Simulation summary

Formula; System; Theory; Remark; Result
acetic acid adsorbed on amorphous SiO2 with 4.1 Si-CH3 per nm²; coverage 0.69 per nm², intact; r2SCAN+rVV10; "one small patch, and a learned potential made the glass; at best metastable, as a reacted form is lower in r2SCAN+rVV10"; "shortest H-bond length, O-H···O, measured from the adsorbate's H to the acceptor O 2.01 Å; largest Δr(C–O) upon adsorption -0.010 Å; largest Δr(O–H) upon adsorption 0.008 Å; largest Δd(C-C) on adsorption -0.002 Å"
Zr(NEtMe)4 adsorbed on β-Si3N4(0001) with 6.0 NH2 and 6.0 NH per nm²; coverage 0.67 per nm², intact; r2SCAN+rVV10; -; "shortest hydrogen bond donated by surface N-H groups, H···N distance 2.31 Å; largest Δr(Zr–N) upon adsorption 0.025 Å"